{"compound": "amorphous InGaO_x (In/Ga = 1/2)", "system": "O atom (bonded to 1 In and 2 Ga; 3.32 Å from the defect) at an O vacancy (charge 0; the missing O was bonded to 1 In and 2 Ga; nearest metals Ga at 1.6 Å, In at 1.7 Å, Ga at 1.9 Å, Ga at 3.0 Å and Ga at 3.4 Å)", "method": "r2SCAN", "remark": "such values missed their lab check; a learned potential made the glass", "C_Q(¹⁷O) [MHz]": 5.34, "quadrupolar asymmetry parameter ηQ": 0.06}
{"compound": "B1 MgO", "system": "boron-nitrogen pair (BMg–NO), charge -1, spin 1/2, about Cs symmetry, nucleus: N with 1 B at 1.42 Å and 5 Mg at 2.09 to 2.21 Å, part of the defect, 1.42 Å from the atom with the most spin", "method": "r2SCAN on HSE06 geometries", "remark": "this charge is never the stable one; in a test radical the isotropic part was over 25% off the all-electron value", "isotropic part of the nitrogen-14 hyperfine tensor [MHz]": 24.3, "dipolar hyperfine coupling T of ¹⁴N (A∥ = A_iso + 2T) [MHz]": 3.24}
{"compound": "a single Sn adatom on bare GaN(10-10)", "method": "transition-state theory on PBEsol with r2SCAN+rVV10's prefactor", "remark": "the same calculation in r2SCAN+rVV10 missed its lab check on barriers", "hopping rate per path in the easiest direction at 25 °C [s⁻¹]": 1.1e+06, "hopping rate per path in the easiest direction at 100 °C [s⁻¹]": 2.1e+07, "hopping rate per path in the easiest direction at 250 °C [s⁻¹]": 5.9e+08, "hopping rate per path in the easiest direction at 400 °C [s⁻¹]": 3.7e+09}
{"compound": "(CH₃)₂NNH₂* → N(CH₃)₂* + NH₂* on CO-precovered Rh(111) (9.9 CO/nm²)", "system": "slab area 1.01 × 10⁻¹⁴ cm² per cell", "method": "rev-vdW-DF2", "remark": "this method missed its lab check on clean surfaces' barriers; the surface itself rearranges; the layer rearranges into a higher form than its reference, and a lower one may exist; any barrier to entering the layer is left out; the saddle is mainly another motion than the bond's breaking", "transition-state energy referenced to the vapour-phase reactant [eV]": -0.05}
{"compound": "H diffusion along the Σ17 (530)[001] symmetric tilt grain boundary in bcc Mo", "method": "PBEsol", "remark": "the same calculation in r2SCAN missed its lab check", "energy difference between substitutional H and the most stable state of H there [eV]": 1.37, "excess energy of H on an interstitial site over the most favorable H configuration there [eV]": 0.00}
{"compound": "IrO(CH₂CHCH₂)* → IrO* + CH₂CHCH₂* on Ir(100)", "method": "harmonic transition-state theory on RPBE//rev-vdW-DF2", "remark": "DFT didn't follow the whole path", "lg(k_fwd/s⁻¹) at 200 °C": 0.2, "lg(k_fwd/s⁻¹) at 300 °C": 2.3, "lg(k_fwd/s⁻¹) at 400 °C": 3.8, "common logarithm of the rate constant of the back reaction in s⁻¹ per site, at 300 °C and unit coverages": -8.1}
{"compound": "cubic GaP", "system": "magnesium-vacancy pair (MgGa–VP), charge +1, spin 1/2, about C3v symmetry, nucleus: P with 4 Ga at 2.36 to 2.37 Å, 5.78 Å from the atom with the most spin, mean of 3 alike", "method": "HSE06", "remark": "this charge is never the stable one; the isotropic part lacks core polarization", "isotropic ³¹P hyperfine coupling constant [MHz]": 8.85, "axial hyperfine parameter b of phosphorus-31 (with A∥ = a + 2b) [MHz]": 2.62}
{"compound": "4H-SiC", "space_group": "P6₃mc", "system": "nitrogen-vacancy pair (NC–VC), hk configuration on C sites, total magnetic moment 1 μ_B for q = 0 and 0 μ_B for q = -1", "method": "DD-r2SCAN + one-dimensional multiphonon theory with HSE06 coupling", "remark": "such values missed their lab check badly, and real capture can be far faster", "direct multiphonon electron capture cross-section at 300 K, charge state 0 [cm²]": 2.5e-18}
{"compound": "zinc blende ZnO with Al on 4.17% of the cation sites and compensating vacancies on 2.08% of the cation sites", "system": "stress-free, one quasi-random Zn45Al2O48 cell", "method": "HSE06 on r2SCAN+rVV10 geometries", "remark": "not checked against measurements", "ΔE relative to wurtzite [meV per formula unit]": 23.5}
{"compound": "amorphous indium gallium zinc oxide with an atomic ratio of In:Ga:Zn = 4:1:1", "system": "O atom (bonded to 1 In, 1 Ga and 1 Zn at 1.85 to 2.17 Å), pristine, quenched model 5", "method": "LAK on r2SCAN geometries", "remark": "such values missed their lab check; a learned potential made the glass; the sign means little, as η is near 1", "C_Q(¹⁷O) [MHz]": 3.73}
{"compound": "amorphous Ga-Zn oxide (Ga:Zn = 1:2)", "system": "Zn atom (bonded to 3 O and 1 H; to 4 O without the defect; 1.68 Å from the defect) at interstitial H (charge -1; as H on metal; nearest metals Ga at 1.7 Å, Zn at 1.7 Å, Ga at 2.6 Å, Zn at 2.9 Å and Zn at 3.3 Å)", "method": "r2SCAN", "remark": "not checked against measurements; a learned potential made the glass; usually not the lowest form at this charge; without the cell's charged background, about 0.2 eV higher per unit of positive charge; with the core hole its sign may differ", "ΔEB(Zn 1s, initial state) with respect to the pristine-film Zn average [eV]": 0.40, "initial-state Zn 1s core-level binding energy shift relative to the same atom in the defect-free structure [eV]": 0.81}
{"compound": "a-SiOₓ (x = 1.75, Si₄₀O₇₀ model)", "system": "reaction Si-O + H2 → Si-H + H-O of one molecule with one Si-O bond, a single 1.63 Å bond, picked for its low product energy, between the attacked Si (bound to 4 O) and the leaving O (bound to 2 Si, bond angle 139°)", "method": "r2SCAN+rVV10", "remark": "this method missed its lab check on reaction energies; the glass is a bond-switching model", "product-state energy with the free molecule plus empty glass as the zero of energy (negative = more stable) [eV]": 0.39}
{"compound": "rearranged form of amorphous InGaZnO4 with OH, then modified (OH replaced by Cl: 6.9 per nm²)", "system": "recoil ejection of ZnCl from the surface, kick along the outward normal to the group ZnCl as a whole with ligands that it shared with its neighbours, which has 3 Zn-O, 1 Zn-Cl and 2 Cl-Zn bonds to the surface and whose Zn lies 1.70 Å below the highest atom, 1.16 nm² cell at 0 K, one trajectory after a recoil of 13.2 eV", "method": "r2SCAN molecular dynamics", "remark": "a learned potential made the glass", "Δz(ZnCl, t = 87.88 fs) [Å]": 3.55, "Δz(ZnCl, t = 104.1 fs) [Å]": 4.02, "Δz(ZnCl, t = 122.69 fs) [Å]": 4.50, "Δz(ZnCl, t = 147.45 fs) [Å]": 5.04, "Δz(ZnCl, t = 174.27 fs) [Å]": 5.51, "Δz(ZnCl, t = 208.25 fs) [Å]": 6.02}
{"compound": "amorphous InZnO_x (In/Zn = 2/1)", "system": "In atom (bonded to 6 O at 2.05 to 2.50 Å), pristine, quenched model 5", "method": "r2SCAN with semicore states", "remark": "such values missed their lab check, which had only other elements; a learned potential made the glass", "¹¹⁵In quadrupole coupling C_Q (eQV_zz/h) [MHz]": 234}
{"compound": "amorphous indium gallium zinc oxide with an atomic ratio of In:Ga:Zn = 1:1:2", "system": "O vacancy with one H 3.4 Å away (charge 0; as H on metal; the missing O was bonded to 2 Ga and 1 Zn; the metals nearest to the vacant site are Ga at 1.3 Å, Ga at 2.0 Å, Zn at 2.6 Å, Zn at 3.1 Å and Zn at 3.4 Å)", "method": "r2SCAN", "remark": "not checked against measurements; a learned potential made the glass; this form is never the stable one in HSE06", "rms width of the whole ESR spectrum from In, Ga and H hyperfine coupling [mT]": 47.2, "root-mean-square width of the entire electron spin resonance spectrum arising from indium, gallium and hydrogen hyperfine interactions (neglecting the nucleus that broadens it most) [mT]": 20.2, "spin participation number divided by the number of atoms in the cell (N ≈ 160)": 0.051}
{"compound": "amorphous SiO2 with 4.1 OH per nm²", "system": "reaction O-H* + O-Ta(NtBu)(NMe2)2* → (O)2Ta(NtBu)(NMe2)* + HNMe2 (later ligand exchange; following O-H* + Ta(NtBu)(NMe2)3 → O-Ta(NtBu)(NMe2)2* + HNMe2; the grafted Ta is bonded to one O of the surface), 1.45 nm² cell", "method": "HSE06-D3(BJ)//r2SCAN+rVV10", "remark": "r2SCAN+rVV10 missed its lab check on barriers; may be largely strain; one patch of a glass that a learned potential made", "activation energy [eV]": 0.46, "reverse barrier height measured from the adsorbed product state [eV]": 0.74, "overall activation energy (maximum energy increase from any state to any later state, including desorption) [eV]": 0.71}
{"compound": "monoclinic HfO₂", "space_group": "P2₁/c", "system": "indium-copper pair (In_Hf–Cuᵢ), charge +1, spin 1/2, about C1 symmetry, nucleus: In with 7 O at 2.11 to 2.38 Å and 1 Cu at 2.51 Å, part of the defect, 2.51 Å from the atom with the most spin", "method": "HSE06", "remark": "the isotropic part lacks core polarization", "¹¹⁵In hyperfine A-tensor eigenvalue with the smallest absolute value [MHz]": -22.7, "intermediate-magnitude principal value of the ¹¹⁵In hyperfine tensor [MHz]": -23.1, "principal ¹¹⁵In hyperfine coupling constant of largest magnitude [MHz]": -25.0}
{"compound": "orthorhombic Ta₃N₅", "system": "lead substituting for tantalum (PbTa), 8f position, CN = 6 (N), average neighbour distance 2.09 Å", "method": "r2SCAN with HSE06 band edges", "remark": "spin-orbit coupling matters here, and is left out; a charge may not be stable; this method missed its lab check", "ε(1-/3-) − Ev [eV]": 2.13, "Ec − ε(1-/3-) [eV]": 0.14}
{"compound": "Si₃Ge:Se (P-4m2, [Se] = 7.5×10²⁰ cm⁻³, 2.08% of Si sites)", "system": "ordered alloy, periodic neutral dopants, site beside 2 Si and 2 Ge, undoped r2SCAN lattice, site symmetry mm2, no SOC", "method": "LAK on r2SCAN geometries", "remark": "not checked against measurements; another form is close in energy, and other methods may prefer it; its carriers are neither clearly free nor bound", "theoretical bandgap shift upon doping, measured between the host-like band edges [eV]": 0.025}
{"compound": "Ni2Si", "space_group": "Pnma", "system": "Cu on Ni's site, the lowest of the inequivalent sites, rich limits set by the pure elements or spontaneous vacancies, ignoring other compounds", "method": "RPBE on r2SCAN geometries", "remark": "not checked against measurements", "heat of solution of bulk copper at the Ni-rich limit [eV]": 0.79, "heat of solution of bulk copper at the Si-rich limit [eV]": 0.02}
{"compound": "Ge(001)-(2×1):Cl", "system": "reaction SiH2(g) + Cl* → SiH2Cl* (insertion in a surface bond) at a surface Ge atom, slab model with a 2.56 nm² lateral cell", "method": "HSE06-D3(BJ)//r2SCAN+rVV10", "remark": "not checked against measurements; a structure isn't fully relaxed; other bonds change too", "E(product) − E(separated reactants) [eV]": -3.40}
{"compound": "ruthenium(0001) carrying a quarter monolayer of oxygen in hcp hollows, (2×2)", "system": "band of the symmetric C-H stretch of CH3 bonded to O (one mode per cell) at the reacting site after the step MeOH → OMe* + H* (MeOH dissociates at a bond to H), computational cell 1.0 nm² in area", "method": "rev-vdW-DF2", "remark": "the product may have lower forms", "⟨d⟩ of the stretching bonds [Å]": 1.102}
{"compound": "the reaction SiBr2I2* → SiBr2I* + I* on Si-terminated TiSi(210) (axes b < c < a)", "method": "RPBE//rev-vdW-DF2", "remark": "it probably has a faster way to split; no saddle, as the path falls straight to the products; further bonds break past the saddle", "Ea,app along the proposed path (gas-phase reactant as reference) [eV]": -0.53}
{"compound": "O interstitial near the amorphous HfO₂/monolayer MoS₂ interface", "system": "0.4 Å into the monolayer MoS2 from interface 1, bonded to 3 Hf at charge +1, bonded to 3 Hf at charge -2, Fermi level at the VBM of monolayer MoS2, against O2 molecules", "method": "HISS", "remark": "one site in one model; its depth differs with its charge; not checked against measurements", "defect formation energy in charge state -1 [eV]": 2.54, "defect formation energy in charge state -2 [eV]": 3.26}